Computed values

crystal & space group & system & theory & remark & isotropic ¹⁷⁷Hf hyperfine coupling a [MHz] & axial ¹⁷⁷Hf hyperfine coupling b (A∥ = a + 2b) [MHz] \\
\hline
monoclinic HfO$_{2}$ & P2$_{1}$/c, #14 & Lu atom occupying a Hf lattice site next to a Nb atom occupying a Hf lattice site, charge +1, spin 1/2, about C1 symmetry, nucleus: Hf with 7 O at 2.06 to 2.18 Å, 2.16 Å from the atom with the most spin & DD-PBE0 on HSE06 geometries & the isotropic part lacks core polarization & -16.4 & -0.69 \\